{"formula": "elemental silicon", "sg": "Fd-3m, cubic", "case": "Si vacancy in the core of an undissociated 60° dislocation, Burgers vector 1/2⟨110⟩, line along ⟨110⟩, glide plane (111), core structure: glide set, with a 5/7 ring and its core atoms paired along the line, one defect per 15.4 Å of line", "xc": "r2SCAN", "remark": "this method missed its lab check; the clean dislocation would itself be charged", "binding energy to the dislocation (positive if they attract, charge 0) [eV]": 3.44}